Computed values

1. silicon, zinc–bismuth defect pair (Zn$_{Si}$–Bi$_{Si}$), charge 0, spin 1/2, about Cs symmetry: DD-PBE0 on HSE06 geometries (remark: probably depends on the cell's size) net spin on all the Bi atoms 0.01 electrons, net spin on all the Si atoms 0.90 electrons, net spin on all the Zn atoms 0.10 electrons